| Formula | Symmetry | System | Theory | Result |
|---|---|---|---|---|
| LaOBiSeS | - | 2D form | HSEsol | calculated band gap 1.26 eV |
| TiNbSi₄ | F222 | - | PET-OMat-S (machine-learned potential) | volume 14.5 Å³ per atom |
| Ga4SeS3 | Cm | - | PBE+D3(BJ) | volume 22.5 Å³ per atom |
| (112̄0)-oriented InGaNAs surface | P3m1 | 5.6 Å slab | r2SCAN | ionization potential 5.00 eV |
| (110)-oriented alpha-ThSi₂ surface | - | 5.8 Å slab | r2SCAN | work function 3.66 eV |
| In2Al3Ga3N2As6 | C2 | - | PET-OMAD-S (machine-learned potential) | bulk modulus 76 GPa |
| TaGe₂ | - | (0001) thin film, roughly 11 Å in thickness, outermost Ge sites occupied by Al | PBEsol | density of states within about 0.2 eV of the Fermi level 0.603 states/eV per atom |
| HfSn₂Te₅Se | - | 2D form | PBE | density of states within about 0.4 eV of the Fermi level 0.363 states/eV per atom |